## InGaZnO$_{4}$ in a low-density amorphous state at 5.53 g/cm³, In atom (bonded to 5 O; to 6 O without the defect; 2.45 Å from the defect) at an O vacancy holding one H (charge +1; as H on metal; the missing O was bonded to 3 In and 1 Zn; nearest metals In at 1.8 Å, In at 2.5 Å, In at 2.8 Å, In at 2.9 Å and Zn at 3.0 Å)
r2SCAN results
remark: such values missed their lab check, which had only other elements; a learned potential made the glass; the sign means little, as η is near 1
¹¹⁵In nuclear quadrupole coupling constant (C_Q): 268 MHz
asymmetry parameter of the nuclear quadrupole interaction: 0.98